## HgSn2Pb2S5 (Cm)
r2SCAN meta-GGA results
lattice constant a: 7.364 Å
lattice constant b: 4.202 Å
lattice constant c: 16.75 Å

## ScKSe2(11-20) surface (R-3m), film thickness 3.9 Å
HSE06 hybrid DFT results
mean distance to the nearest neighbour: 2.765 Å
distance between the film's outermost nuclei: 2.479 Å
shortest distance between two atoms: 2.569 Å

## Cu4RhSc (F-43m), hafnium replacing scandium (Hf_Sc), sublattice concentration 1/4
rev-vdW-DF2 results
density of states within about 0.4 eV of the Fermi level: 0.626 states/eV per atom

## TiBaO3 (Amm2), cadmium replacing titanium (Cd_Ti), dopant: Cd, 25%
r2SCAN meta-GGA results
remark: doubtful: the moment doesn't fit the electron count, so bands are partly filled on this k-mesh
net spin moment of the cell: 1.698 μB
largest spin moment on one atom: 0.156 μB

## FeCuSb(11-20) surface (R3m), film thickness 6.1 Å
HSE06 hybrid DFT results
remark: doubtful: the cells may differ in a second way, such as a distortion that only some of them made, so their differences needn't come from the stated change
magnetic moment: 1.0 μB per atom

## ZrTiSi (P4/nmm), neutral Zr-on-Ti antisite, 24-atom cell, from the pure elements
r2SCAN meta-GGA results
formation energy: 0.5 eV

## CrMo2TaN2 (P4mm), neutral nitrogen monovacancy (V_N) (next to 4 Cr, 1 Mo and 1 Ta), 24 atoms per supercell
HSE06 hybrid DFT results
remark: doubtful
net spin moment of the cell: 8.787 μB
largest spin moment on one atom: 2.970 μB

## NiScMg (P4/mmm)
SevenNet-0 (machine-learned potential) results
remark: doubtful: it relaxed to a cell whose proportions differ from the given one's by over 8%
bulk modulus: 70 GPa

## GaAgMgCaSe4 (I-4)
r2SCAN meta-GGA results
transverse speed of sound in a polycrystal: 1.589 km/s
elastic Debye temperature: 177.0 K

## PtCoFe (Imm2)
r2SCAN meta-GGA results
density of states within about 0.2 eV of the Fermi level: 0.842 states/eV per atom
mean Fermi velocity: 3.362 10⁵ m/s
spin polarisation near the Fermi level: -68.71 %
largest spin moment on one atom: 3.022 μB

## Ga2Mg(1 1 0) surface (I4/mmm), film thickness 6.4 Å
HSE06 hybrid DFT results
remark: doubtful: it includes the strain energy of another functional's geometry
surface energy: 0.6 J/m²

## In2NP (P3m1), Te substituting for P (site 1 of 2), 1 in 8
r2SCAN meta-GGA results
lattice constant a: 3.882 Å
lattice constant c: 12.77 Å
mean distance from the doped site to its 4 nearest neighbours: 2.770 Å
change in volume per atom: 2.520 %